Calculated properties

PBE run on CsCl-type AlNi, at p = 2.5 GPa finished: density of states within about 0.2 eV of the Fermi level = 0.424 states/eV per atom, mean Fermi velocity = 7.217 10⁵ m/s
PBEsol run on TaSi2C3 (P3m1, #156) finished: volume = 12 Å³ per atom
PBEsol run on MoNb2 (P-3m1, #164) finished: resistivity at 300 K = 8 μΩ cm
PET-OMAD-S (machine-learned potential) run on hcp Sc, under uniaxial strain of -3% in the [0001] direction finished: lowest optical phonon at the zone centre (negative if imaginary) = 167.0 cm⁻¹